{"formula": "Bi3Se4", "sg": "No. 166", "case": "phosphorus substitutional on selenium (6-fold site), P doping level: 25%", "xc": "optB88-vdW", "electronic DOS in a window of about ±0.4 eV centered on the Fermi energy [states/eV per atom]": 0.037}
{"formula": "FeCo2Sn3", "sg": "Pmma", "xc": "DFT-PBE", "electronic DOS in a window of about ±0.4 eV centered on the Fermi energy [states/eV per atom]": 0.903, "degree of spin polarisation around EF [%]": -25.79, "maximum local spin moment [μ_B]": 1.731}
{"formula": "La3Al11", "sg": "No. 12", "case": "tin substitutional on aluminum (12-fold site), site fraction 1/22", "xc": "SCAN", "electronic DOS in a window of about ±0.4 eV centered on the Fermi energy [states/eV per atom]": 0.373}
{"formula": "Zn5Ga", "sg": "No. 187", "xc": "TPSS", "electronic DOS in a window of about ±0.4 eV centered on the Fermi energy [states/eV per atom]": 0.266}
{"formula": "Pt6GaBi", "sg": "No. 123", "case": "mercury substitutional on gallium, site fraction 1/4", "xc": "DFT-PBE", "electronic DOS in a window of about ±0.4 eV centered on the Fermi energy [states/eV per atom]": 0.518}
{"formula": "ordered In0.5Ga0.5Te", "sg": "No. 166", "case": "tin substitutional on gallium, site fraction 1/7", "xc": "DFT-PBE", "electronic DOS in a window of about ±0.4 eV centered on the Fermi energy [states/eV per atom]": 0.422}
{"formula": "ordered GaAs0.4Sb0.6", "sg": "No. 160", "case": "germanium substitutional on gallium (site 4 of 5), Ge doping level: 6.67%", "xc": "DFT (r2SCAN)", "electronic DOS in a window of about ±0.4 eV centered on the Fermi energy [states/eV per atom]": 0.164}
{"formula": "MgCu2-type ZrFe2", "case": "tantalum substitutional on zirconium, Ta doping level: 25%", "xc": "MS2", "remark": "doubtful: this method may have relaxed the cell to another structure than the given one", "electronic DOS in a window of about ±0.4 eV centered on the Fermi energy [states/eV per atom]": 0.686, "degree of spin polarisation around EF [%]": 2.21, "net μ_spin per cell [μ_B]": 11.5, "maximum local spin moment [μ_B]": 1.764}
{"formula": "CoNiSi4", "sg": "R-3m", "case": "Pt substituting for Co, 1 in 4", "xc": "DFT-PBE", "electronic DOS in a window of about ±0.4 eV centered on the Fermi energy [states/eV per atom]": 0.212}
{"formula": "Li2MgAg4Cd", "sg": "R-3m", "case": "In substituting for Cd, 1 in 4", "xc": "DFT (LDA)", "electronic DOS in a window of about ±0.4 eV centered on the Fermi energy [states/eV per atom]": 0.312}
{"formula": "BaHfFe2Si2", "sg": "No. 99", "case": "neutral vacant iron site, calculated in a cell of 24 atoms", "xc": "DFT-PBE", "electronic DOS in a window of about ±0.4 eV centered on the Fermi energy [states/eV per atom]": 0.789, "degree of spin polarisation around EF [%]": -0.58, "net μ_spin per cell [μ_B]": 0.551, "maximum local spin moment [μ_B]": 0.234}
{"formula": "HfTiGe2Si2", "sg": "F222", "case": "neutral C interstitial, 36-atom cell", "xc": "DFT (r2SCAN)", "electronic DOS in a window of about ±0.4 eV centered on the Fermi energy [states/eV per atom]": 0.323}